Computed values

LiMnPO4 in Pnma, -2.4% biaxial strain in the (001) plane by DFT-PBE -> d_max from P to its first coordination shell 1.570 Å, relative change in the (001) interplanar spacing 1.510 %
w-boron nitride in P6_3mc, no. 186, +1% [1-100] uniaxial strain by GW (G₀W₀@PBE) -> calculated bandgap energy 6.7 eV [experiment: unstrained BN (phase not stated): band gap 6.4 eV (300 K, indirect)]
Li4BaN2 in I4_1/amd, no. 141, (110) biaxial strain, ε_∥ = +1%, ε_⊥ = 0 by PBE+D3(BJ) -> strain energy 1.229 meV per atom, average in-plane stress (σ_xx + σ_yy)/2 (tensile > 0) 1.248 GPa
rock-salt titanium(III) nitride in Fm-3m, no. 225, +2% biaxial strain parallel to (110) by MEAM (force field) -> strain energy 13.11 meV per atom, average in-plane stress (σ_xx + σ_yy)/2 (tensile > 0) 10.65 GPa
AlB5As6 in Pm, no. 6, +2% biaxial strain parallel to (100) by rev-vdW-DF2 -> atomic volume 16 Å^3/atom
Nb2Sn2S3Se5 in P3m1, no. 156 by DFT-r2SCAN (remark: doubtful) -> DOS within ~0.4 eV of E_F 0.477 states/eV per atom
O3-sodium cobalt oxide in R-3m, no. 166, +1% [1-100] uniaxial strain by PET-MAD-S 1.6+D3(BJ) (machine-learned potential) -> strain energy 0.781 meV per atom, tension-positive uniaxial stress 2.818 GPa
Bi2NClI2 in P-4m2, no. 115 by SevenNet-l3i5 (machine-learned potential) -> heat of formation 0.3 eV per atom
In4GaAlAs6 in P3m1, no. 156, +1.6% biaxial strain parallel to (0001) by DFT (LDA) (remark: doubtful: the gap is so narrow that the bands may be crossed or inverted) -> calculated bandgap energy 0.0 eV
TlInVO4 in P-3m1, no. 164 by PBE+U -> heat of formation -1.7 eV per atom
α-Si3N4 in P31c, +1.6% biaxial strain in the (10-10) plane by DFT-PBE -> electron effective mass 0.41 m₀ [experiment: Si3N4 (amorphous): electron mass 0.5 m_e (film, approximate value)]
Cd4Pb2SeS5 in P3m1, no. 156, in the unit cell of Cd4Hg2SeS5 by HSE06@PBE -> calculated bandgap energy 1.4 eV
SbBN2 in Pmmn, no. 59 by LAK -> DOS within ~0.2 eV of E_F 0.207 states/eV per atom
Ca3Fe2Zn2P4 in C2/m, no. 12 by DFT-PBE -> calculated k-mesh bandgap (can be wider than the actual bandgap, values under 0.1 eV given as 0) 0.00 eV
SnCu in P4/mmm, no. 123, in the unit cell of AlCu by PET-OMAD-S (machine-learned potential) -> C11 407.9 GPa, C12 276.0 GPa, C13 329.7 GPa, C33 407.2 GPa, C44 60.15 GPa
CdZnS2 in P3m1, no. 156, +3% biaxial strain parallel to (11-20) by Stillinger-Weber (force field) -> strain energy 16.50 meV per atom, average in-plane stress (σ_xx + σ_yy)/2 (tensile > 0) 3.734 GPa